a-Al<sub>2</sub>O<sub>3</sub> slab with 7.2 surface OH per nm², reaction O-H* + HfCp2Cl2 → O-Hf(C5H5)2Cl* + HCl (HfCp2Cl2 = dichlorobis(cyclopentadienyl)hafnium), 1.11 nm² supercell, gas pressure 10 Pa by transition-state theory on optB88-vdW//r2SCAN+rVV10 (remark: r2SCAN+rVV10 missed its lab check on sticking probabilities; no saddle was found; one patch of a glass that a learned potential made; the slab has a lower form; with estimated vibrations) → log10 of the reaction probability at 250 °C 0.0
α-cristobalite SiO<sub>2</sub>(101) slab with single (Q3) silanols at a coverage of 4.9 nm⁻², C atom (in C6H17N3Sn; bonded to 3 H and N; one of 5 alike) of the adsorbed product of the step O-Sn(NMe2)3* + H → O-Sn(NMe2)2(NMeCH2)* + H2 (earlier: Sn(NMe2)4 binds at O-H and loses NMe2 as HNMe2), surface coverage 0.61 nm⁻² by HSE06 ΔSCF on r2SCAN+rVV10 geometries (remark: not checked against measurements; the product may have lower forms) → C 1s binding energy shift with respect to C bound to 3 H and one N in gas-phase TDMASn 0.56 eV
gaseous W(CO)4(NH3)⁻, doublet, anion of: amminetetracarbonyltungsten by ωB97X-D3(BJ) → largest C–W–N bond angle 175 °
reaction of adsorbed MoF<sub>6</sub> with adsorbed Si to form adsorbed MoF<sub>5</sub> and adsorbed SiF on the Si-terminated (110) facet of Mo<sub>3</sub>Si by r2SCAN+rVV10//rev-vdW-DF2 (remark: the same calculation in rev-vdW-DF2 missed its lab check) → reaction barrier referenced to the separately adsorbed reactants 0.99 eV